{"compound": "(001)-oriented anatase TiO₂ after surface hydroxylation (4.7 × 10¹⁴ terminal OH groups/cm²)", "system": "Ti atom (in Br2Ti; bonded to 2 Br, and to 2 O of the surface) of the adsorbed product of the step O-H* + O-TiBr3* → (O)2TiBr2* + HBr (earlier: TiBr4 binds at O-H and loses Br as HBr), coverage 0.78 per nm²", "method": "r2SCAN ΔSCF on r2SCAN+rVV10 geometries", "remark": "not checked against measurements; the real surface's full reconstruction is left out; the product may have lower forms; less sure for a transition metal in a compound", "titanium 2p3/2 core-electron binding energy shift (ΔCEBE) from Ti bonded to 4 Br in gaseous TiBr₄ [eV]": -1.26, "Ti 2p3/2 CLS in the initial-state approximation, relative to Ti bonded to 4 Br in an isolated TiBr₄ molecule [eV]": -0.46, "Ti 2p3/2 BE shift due to final-state effects, referenced to Ti with 4 bonded Br neighbors in TiBr₄ vapor [eV]": -0.80}